DFT results

HfNb2Ni6Ga3 [Immm] by DFT (LDA) (remark: doubtful: it includes the strain energy of another functional's geometry) -> excess enthalpy over a mechanical mixture of Fm$\bar{3}$m NbNi$_{2}$Ga and Fm$\bar{3}$m HfNi$_{2}$Ga -5.021 meV/atom